Simulation summary

Q: What does r2SCAN give for Pb_Zn in zinc blende ZnSe [F-43m, No. 216] (charge 0, atom: Se with 3 Zn at 2.43 Å and 1 Pb at 2.85 Å, 2.9 Å from the defect)?
A: The ground-state q_Bader(Se) is -0.83 e and the Bader charge difference Δq of Se (defective minus pristine crystal) is -0.03 e.